Calculated properties

crystal, space group, system, method, remark, result
amorphous In-Ga-Zn oxide (In:Ga:Zn = 2:3:1), -, "Ga atom (bonded to 4 O at 1.83 to 1.91 Å) (the lower in coupling of 2 such), defect-free, quenched sample 5", DFT (r2SCAN), such values missed their lab check; a learned potential made the glass, C_Q(⁷¹Ga) -16.8 MHz; asymmetry parameter η of the electric field gradient tensor 0.43
clean tantalum (110) surface, -, "ordered monolayer of the alkyne C6H10 (R-C≡CH → RCC* + ½ H2, R = butyl), 3.72 × 10¹⁴ molecules/cm², 2 per cell", rev-vdW-DF2, this kind of calculation missed its lab check; such changes were mostly too negative, overlayer-induced change in work function ΔW -0.91 eV
gas-phase dissociative electron attachment e⁻ + WCl5(NHtBu) → WCl5⁻ + NHtBu, -, -, ωB97M-V//ωB97X-D3(BJ), not checked against measurements; far from the other functionals, thermodynamic energy threshold E_thr at 0 K -1.58 eV
quartz (silica), P3221, "C(Si)-Zr(Si), charge +1, spin 1/2, about C1 symmetry, nucleus: C with 3 O at 1.25 to 1.30 Å, part of the defect, 2.61 Å from the atom with the most spin", hybrid DFT (HSE06), -, smallest-magnitude principal value of the ¹³C hyperfine tensor -1.18 MHz; ¹³C hyperfine principal value A2 (intermediate in magnitude) -1.38 MHz; largest-magnitude principal value of the ¹³C hyperfine tensor 1.80 MHz; core-polarization contribution to the ¹³C isotropic hyperfine coupling constant 0.03 MHz
"Pbcn-phase HfO2 with Al and V substituting 9.38% and 9.38% of the cations, respectively", -, "fully relaxed Hf26Al3V3O64 supercell, one special quasi-random structure", DFT-LDA, not checked against measurements, smallest pseudocubic lattice constant 4.809 angstrom; intermediate edge length of the pseudocubic cell 5.051 angstrom; longest pseudocubic axis 5.560 angstrom
As2Se3 with an amorphous structure, -, "one H2 molecule, at the bottleneck of one simulation cell, centered 2.31 Å from the nearest atom of the unperturbed glass, shortest guest–host contact H···Se 2.45 Å", r2SCAN on r2SCAN+rVV10 geometries, not checked against measurements; a learned potential made the glass; a lower path may be missing, "activation energy for permeation, from the gas phase to the top of the easiest path through the glass 0.61 eV; diffusion barrier (highest point on the lowest-barrier path through the glass, relative to the lowest-energy site) 0.58 eV"
"the aqueous cleavage of the Si-Si bond of SiHF-Si on an edge of a ten-atom cage cut from silicon and capped with H, as on a (100) face (a cluster model of silicon) by HF2⁻ with NH4⁺", -, "3 further explicit waters, etchant at 1 mol/L, its parts already together, associative path", r2SCAN-D4/SMD//B3LYP-D4, "this method missed its lab check; no saddle was found, so a constrained structure stands in for it", Gibbs free energy of TS2 (Si–Si bond cleavage) relative to the separated reactants at 25 °C 58.5 kJ mol⁻¹
"Ti-substituted Pca2₁ Hf0.5Zr0.5O2, 12.5% of cation sites", -, "film orientation (111), biaxial strain 0%, one Hf14Zr14Ti4O64 SQS, switching path: uniform, via tetragonal", DFT (PBEsol), not checked against measurements; the tetragonal structure is distorted, "polarization reversal barrier 50.7 meV per formula unit; energy of the switched state referenced to the as-built state, dopants staying on the same sites 2.8 meV per formula unit; Psp (half the switching charge along c) 54.4 μC/cm2"
Ti, P63/mmc, "free-standing 0.45 nm thick (10-11) film, 4 atomic layers, both faces Ti-terminated and cut 0.37 Å above the next layer, 300 K, current along [11-2-3]", DFT (r2SCAN), "not checked against measurements; magnetic here, unlike the bulk, perhaps spuriously; very sensitive to the Fermi level", ballistic conductance per unit width G/W 0.596 G₀/nm; area-specific ballistic conductance G_bal/A 0.104 ×10¹⁵ S/m²; bulk-normalized ballistic conductance per area 0.155; fraction of bulk conductivity at the same constant scattering time 0.209; fraction of the ballistic conductance carried by the more conductive spin channel 50 %
tantalum diboride, P6/mmm, Cd(i) center, optB86b-vdW on r2SCAN geometries, not checked against measurements; it pushes an atom of B off its site, heat of solution of Cd from bulk cadmium 11.07 eV
bare (001) surface of C54-TiSi2, -, "surface Ti atom (bonded to 7 Si, and to S of the adsorbate; 0.1 Å below the adsorbate-free surface's top heavy atom) beside adsorbed atomic S, surface coverage 0.64 nm⁻²", PBEsol ΔSCF on r2SCAN+rVV10 geometries, "its lab check passed, but had no case like this; the thin slab distorts; the surface is metastable, as it has a lower form; its calibration, in a metal, may not carry over", Ti 2p3/2 core-level binding energy relative to EF (calibrated against one experimental peak) 453.84 eV
HfZrO4, Pc, "Ti on Hf's site next to Y on Zr's site, polar orthorhombic phase, Hf and Zr in alternate (001) planes, charge 0, spin 1/2, about C1 symmetry, nucleus: Zr with 7 O at 1.98 to 2.29 Å, 3.15 Å from the atom with the most spin", hybrid DFT (HSE06), "hardly checked against measurements for such a metal; a lower, rearranged state exists; the isotropic part lacks core polarization", anisotropic component (A∥ − A_iso)/2 of the ⁹¹Zr hyperfine tensor -0.24 MHz